single Mn adatom at a square-microfacet (A-type) step on the Cu(111) surface; transition-state theory on r2SCAN+rVV10 (remark: this method missed its lab check on barriers; the prefactor is assumed, and may be tenfold off); push-out rate per path for descending the step at 25 °C: 70000 s⁻¹; push-out rate per path for descending the step at 100 °C: 2.1e+06 s⁻¹; push-out rate per path for descending the step at 250 °C: 1e+08 s⁻¹; push-out rate per path for descending the step at 400 °C: 8.7e+08 s⁻¹
polar orthorhombic (Pca21) Hf0.5Zr0.5O2, (011) film at +2% biaxial strain, one quasi-random Hf16Zr16O64 cell, uniform polarization reversal with oxygen crossing the cation planes, through Pbcm; HSE06 on r2SCAN+rVV10 geometries; calculated bandgap (at the transition state): 5.66 eV
otherwise H-covered Si(001)-2×1, band of the symmetric Ge-H stretch of GeH2 bonded to Ge and Si (one mode per cell) at the reacting site after the step Ge2H6(g) → Ge2H5* + H* (at the two atoms of one dimer (bare Si and bare Si)), 2.4 nm² cell; r2SCAN+rVV10 (remark: the product may have lower forms); harmonic vibrational frequency: 2088 cm^-1; anharmonic vibrational frequency in the Morse approximation: 2009 cm^-1; harmonic frequency of the deuterated isotopologue (D replacing H): 1484 cm^-1
TiAl in P4/mmm, randomly distributed O interstitials, 5.9 defects per 100 lattice sites; PBEsol; Fermi-level DOS per atom: 0.79 states/(eV atom)
amorphous Ga-Zn oxide (Ga:Zn = 2:1), O atom (bonded to 1 Ga and 2 Zn at 1.79 to 1.98 Å), defect-free, quenched sample 7; LAK on r2SCAN geometries (remark: such values missed their lab check; a learned potential made the glass); electric quadrupole coupling constant C_Q of the O-17 nucleus: -4.10 MHz
polar orthorhombic HfO2 (space group 29) with cation-site Mg at 6.25% and compensating O vacancies on 3.12% of the O sublattice, (111) film, -2% biaxial strain, Hf30Mg2O62 SQS cell, single domain, axis 1 = long axis, axis 3 ∥ P (fluorite reference); LDA (remark: not checked against measurements); effective d33 of a film clamped by its substrate, along the film normal: -2.38 pm/V
slab model of the monoclinic HfO2 (111) surface (P21/c, free-standing, 3 cation layers), 4 O replaced by 2 F apiece on each surface per 49 Å² cell; PBEsol on r2SCAN+rVV10 geometries (remark: not checked against measurements); surface energy σ (mean of both faces, relative to the crystal and free HF and H2O at 0 K): -0.66 J m-2; E_rel w.r.t. bulk monoclinic P21/c, HF(g) and H2O(g) at 0 K: -334.5 meV per cation; ΔE_rxn per O exchanged for 2 F (clean-slab reference, HF consumed, H2O formed, negative if favored): -1.551 eV
amorphous ternary oxide containing indium and gallium in a mole ratio of 1 to 5, O atom (of a hydroxyl; neighbours Ga at 1.90 Å (which has 4 O), In at 2.27 Å (6 O), In at 2.35 Å (6 O); H at 0.972 Å; 0.97 Å from the defect) at interstitial H (charge +1; as a hydroxyl; nearest metals Ga at 2.3 Å, In at 2.6 Å, Ga at 2.7 Å, In at 2.9 Å and In at 2.9 Å), convolved with a 1 eV broadening function, energies calibrated on the observed peak of ZnO; r2SCAN with a full core hole (remark: such values missed their lab check; a learned potential made the glass); E_onset (O K-edge, σ = 0.25 Mb): 534.04 eV; O K-edge XAS centroid (528–548 eV): 539.56 eV; E_peak (O K-edge XAS, peak 1 of 4): 535.6 eV; hν at the 2nd of 4 O K-edge absorption maxima: 539.4 eV; E_peak (O K-edge absorption, peak 3 of 4): 541.2 eV; oxygen K-edge absorption peak energy (4th of 4 peaks): 546.0 eV
amorphous ternary oxide containing gallium and zinc in a mole ratio of 1 to 2, Zn atom (neighbours O at 1.85, 1.86 and 2.00 Å; nearest metal Zn at 2.87 Å; 4.52 Å from the defect) at an O vacancy holding one H (charge 0; as H on metal; the missing O was bonded to 1 Ga and 2 Zn; nearest metals Zn at 1.7 Å, Ga at 1.9 Å, Zn at 2.3 Å, Zn at 3.2 Å and Zn at 3.4 Å); r²SCAN (remark: a learned potential made the glass; it may ionize in a larger cell; this form is never the stable one in HSE06); s-projected atomic spin population (PAW sphere): 0.005 electrons; atomic p spin population (PAW sphere): 0.002 electrons; d component of the site-projected spin magnetisation (PAW sphere): 0.000 electrons
Si0.5Ge0.5(100) in which the dimer Si carries OH and the dimer Ge carries H, alternating sides along the row, band of the Si-O stretch of OH bonded to Si (mixed with the bend of OH bonded to Si; motion of the slab's own bonds; the lower in wavenumber of 2 such; 3 modes per cell) at the reacting site before the step O-H* + SiMe3(NMe2) → O-SiMe3* + HNMe2, 1.2 nm² surface cell; r2SCAN+rVV10 (remark: one random arrangement of the alloy); intensity-weighted ⟨ν̃_harm⟩: 806 cm^-1
adsorbate-free CoSi2(111) cut to expose an intact Si-Co-Si sandwich layer, C atom (in C8H24N4Ta; bonded to 3 H and N; one of 8 alike) of reacted Ta(NMe2)5 (split into C8H24N4Ta (on Co and Si) and C2H6N (on Si)), surface concentration Γ = 0.91 nm⁻²; r2SCAN ΔSCF on r2SCAN+rVV10 geometries (remark: not checked against measurements; other products may be lower); C 1s XPS chemical shift vs. C bonded to 3 H and N in gas-phase Ta[N(CH3)2]5 (adsorbate-free surface work function added): -0.03 eV; initial-state part of the C 1s shift (relative to C bonded to 3 H and N in gaseous Ta(NMe2)5, after adding the adsorbate-free surface's work function): 1.94 eV
In–P bond oxidation in In(OH)2(H2O)-PH2 (InP cluster model) by aqueous H2O2, extra explicit H2O: 4, etchant: 1 mol/L, reaction type: multistep oxidation; r2SCAN-D4/SMD//B3LYP-D4 (remark: this method missed its lab check; B3LYP-D4 and ωB97M-V disagree, so the saddle may be misplaced; the metal has fewer neighbors than in many solids, so may react far more easily than its film; the metal may hold too few waters; ωB97M-V's barriers on metals are below measured ones); ΔG‡(25 °C, largest rise from reactants or any earlier minimum): 68.2 kJ/mol; base-10 logarithm of the per-bond Eyring rate in s⁻¹ at 25 °C and an etchant concentration of 1 mol L⁻¹: 0.8
tetragonal BaTiO3 (001) (space group P4mm) grown on SrO-terminated SrRuO3(001) and capped by SrO-terminated SrMoO3(001), in short circuit, 17 cation planes thick, ending in TiO2, cubic perovskite SrRuO3 and cubic perovskite SrMoO3 strained to fit the film, abrupt single-domain model, polarized away from the top interface; spin-polarized r2SCAN+rVV10 on geometries relaxed without spin (remark: the same calculation in HSE06 missed its lab check; sensitive to the k-mesh; sensitive to spin; a band edge is near the Fermi level in r2SCAN+rVV10, so carriers may spill into the film); Φn (P pointing away from the interface): 0.27 eV; n-type Schottky barrier with polarisation pointing towards the interface: 0.00 eV; Φp (P pointing away from the interface): 1.95 eV; p-type SBH (polarization into the interface): 2.22 eV
polar orthorhombic Hf0.25Zr0.75O2 (space group 29) with cation-site Sr at 6.25% and compensating O vacancies on 3.12% of the O sublattice, at zero stress, single quasirandom Zr23Hf7Sr2O62 supercell without domain walls, tensor axes: 1 long axis, 3 along P (P = 0 in fluorite); LDA (remark: not checked against measurements); piezoelectric coefficient d33: -3.7 pm/V; piezoelectric coefficient d31: 0.9 pm/V; piezoelectric coefficient d32: -4.5 pm/V; piezoelectric coefficient d15: -1.9 pm/V; piezoelectric coefficient d24: 7.2 pm/V; d33,f piezo coefficient of a clamped thin film (c-axis direction): -4.88 pm/V
O_i in the subsurface of the TiN(100) face, 1.4 × 10¹⁴ O atoms/cm², most stable position in the 2.15–4.3 Å depth range; BEEF-vdW on rescaled rev-vdW-DF2 geometries (remark: the same calculation in rev-vdW-DF2 missed its lab check on pure metals); absorption energy E_abs (O from gaseous H2O minus H2, negative values exothermic): 4.13 eV; energy with respect to surface-adsorbed O: 4.78 eV
elementary step Al(C2H5)2* + RuCl4* → Al(C2H5)2Cl* + RuCl3* on Al/Ru-terminated RuAl(110); RPBE//rev-vdW-DF2; E_act vs. separately adsorbed reactants: 0.87 eV